Crystal, Case, Theory, Remark, Result
monoclinic HfO2, "defect pair of a Hf vacancy and an O vacancy, charge -1, spin 1/2, on the O site with 3 Hf at a mean 2.08 Å, about C1 symmetry, nucleus: Hf with 7 O at 2.01 to 2.26 Å, 2.12 Å from the atom with the most spin", DD-PBE0 on HSE06 geometries, this charge is never the stable one, net spin on the atom (in its Voronoi cell) -0.009 electrons
gas-phase ion-pair formation e⁻ + Al(NMe2)2 → Al(NMe2)⁺ + NMe2⁻ + e⁻, -, CCSD(T)//ωB97X-D3(BJ), not checked against measurements, thermochemical threshold energy at 0 K 9.41 eV
OH-functionalized 4H-SiC(0001) with one group per top-layer Si atom, "band of the O-H stretch of hydrogen-bonded OH bonded to Si (3 modes per cell) at the reacting site before the step O-H* + SiMe3(NMe2) → O-SiMe3* + HNMe2, in-plane cell area of 1.0 nm²", r2SCAN+rVV10, not checked against measurements; an idealized termination, "infrared intensity (per cell, field normal to the surface) 34 km/mol"
reaction AlH(N(CH3)2)2* → Al(N(CH3)2)2* + H* on Al-terminated γ-TiAl(110), -, optB88-vdW//rev-vdW-DF2, this method puts whole depositions too far uphill, reaction energy (each species adsorbed separately) -0.31 eV
"Co(CH2CHCH2)(CO)2 + SiH2Cl2 → CoH(CH2CHCH2)(SiHCl2)(CO)2 (gas phase, oxidative addition)", -, ωB97X-D3(BJ), "a species has a lower, rearranged form; the bond is only partly broken in the product", "Si-H distance (broken bond, in the product) 1.94 Å; Si-H Mayer bond order (broken bond, in the product) 0.25; Co-Si distance (new bond in the product) 2.20 Å; Co-Si Mayer bond order (new bond in the product) 0.79; Co-H distance (new bond in the product) 1.49 Å; Co-H Mayer bond order (new bond in the product) 0.61"
low quartz (SiO2), "O self-interstitial, charge +1, spin 1/2, about C1 symmetry, nucleus: Si with 4 O at 1.57 to 1.78 Å, 1.78 Å from the atom with the most spin", PBEsol on HSE06 geometries, -, net spin on the atom (in its Voronoi cell) -0.001 electrons
the gas-phase reaction AlH2(OMe) → AlH3 + HCHO, -, r2SCAN-D4//PBE0-D3(BJ), not checked against measurements; the saddle lies below the separated products, activation enthalpy at 298 K (one step) 176.7 kJ/mol
Ge, "single vacancy, at the measured lattice, charge -2, spin 1, about C3v symmetry, nucleus: Ge with 4 Ge at 2.45 to 2.47 Å, 4.27 Å from the atom with the most spin, mean of 6 alike", HSE, the ground state is unsure; probably depends on the cell's size; sensitive to the k-mesh; the isotropic part lacks core polarization, principal ⁷³Ge hyperfine value (smallest in size) -2.40 MHz; principal ⁷³Ge hyperfine value (middle in size) -2.51 MHz; principal ⁷³Ge hyperfine value (largest in size) -5.75 MHz
bond scission of adsorbed CH2CO that gives CHCO* and H* on ruthenium (10-15), -, harmonic transition-state theory on optB88-vdW//rev-vdW-DF2, the same calculation in rev-vdW-DF2 missed its lab check on barriers, "log10 of the forward rate constant in s⁻¹ (200 °C) 8.3; log10 of the forward rate constant in s⁻¹ (300 °C) 9.1; log10 of the forward rate constant in s⁻¹ (400 °C) 9.7; log10 of the backward rate constant in s⁻¹ (300 °C, per site at unit coverages) 4.9; log10 of the reaction probability per collision from the gas (300 °C) 0.0"
amorphous In-Ga-Zn oxide (In:Ga:Zn = 4:2:3), "O atom (bonded to 2 In, 1 Ga and 1 Zn; 3.44 Å from the defect) at an O vacancy (charge +2; the missing O was bonded to 2 In and 1 Zn; nearest metals Zn at 2.0 Å, In at 2.4 Å, In at 2.6 Å, In at 3.1 Å and Zn at 3.1 Å)", LAK on r2SCAN geometries, such values missed their lab check; a learned potential made the glass, quadrupole coupling C_Q of ¹⁷O -2.56 MHz
melt-quenched amorphous InGaZnO4 (quench rate 270 K/ps), "Ga atom (bonded to 4 O; to 5 O without the defect; 3.42 Å from the defect) at an O vacancy holding two H (charge +2; as one H on metal and a hydroxyl; the missing O was bonded to 1 In, 1 Ga and 2 Zn; nearest metals Ga at 1.8 Å, In at 2.1 Å, Zn at 2.4 Å, Zn at 2.5 Å and In at 3.5 Å)", r²SCAN, "not checked against measurements; a learned potential made the glass; without the cell's charged background, about 0.2 eV higher per unit of positive charge; with the core hole its sign may differ", initial-state Ga 1s binding-energy shift (relative to its element's mean in the defect-free film) 0.08 eV; initial-state Ga 1s binding-energy shift (relative to the same atom without the defect) 0.03 eV
4H-SiC with a nitrided SiO2 dielectric on its polar faces, Si atom (bonded to 1 H at 1.46 Å and 3 O at 1.61 to 1.64 Å; bonded to the added H; 5.1 Å into the amorphous SiO2 from the interface at the Si face (0001) of 4H-SiC) at interstitial H (charge -1; 5.3 Å into the amorphous SiO2 from the interface at the Si face (0001) of 4H-SiC) in a stack, r2SCAN ΔSCF on HSE06 geometries, atoms' shifts narrowly missed their lab check; one small model of the interface; atoms move off their sites; the frozen core made Si's shifts 12% too large in test molecules; includes this model's interface dipole, core-level Si 2p binding-energy shift (relative to the mean line inside the 4H-SiC without the defect) 1.03 eV
"isolated Mn atom on suspended defect-free single-layer h-BN, strained 4% biaxially in tension", -, rev-vdW-DF2 on r2SCAN+rVV10 geometries, not checked against measurements; assumes that the spin changes freely, barrier to pass through the sheet from where it lands 4.50 eV
gas-phase reaction Al(OMe)3 + H2O → Al(OH)(OMe)2 + MeOH, -, transition-state theory on r2SCAN-D4//PBE0-D3(BJ), not checked against measurements; the saddle lies below the separated products; the reactants first form a complex; the barrier from the reactants' complex may be much higher; at the collision or kT/h limit, log10 of the rate per molecule in s⁻¹ under 100 Pa of the co-reactant (400 °C) 6.9
α-Al2O3, "defect pair of a substitutional Mg impurity at the Al site and an Al vacancy, charge -1, spin 1/2, about C1 symmetry, nucleus: O with 4 Al at 1.85 to 2.08 Å, 2.28 Å from the atom with the most spin", HSE, the ground state is unsure, isotropic ¹⁷O hyperfine coupling a -35.9 MHz; axial ¹⁷O hyperfine coupling b (A∥ = a + 2b) -24.5 MHz; quadrupole coupling eQVzz/h of ¹⁷O 3.47 MHz; field-gradient asymmetry η 0.70; net spin on the atom (in its Voronoi cell) 0.140 electrons; net s spin on the atom (in its PAW sphere) 0.005 electrons
gas-phase BBr3···AlCl3 adduct formed prior to ligand exchange to BBr2Cl and AlBrCl2, in the singlet electronic state, r2SCAN-D4//ωB97X-D3(BJ), not checked against measurements, enthalpy at 298 K relative to the separated reactants -30.0 kJ/mol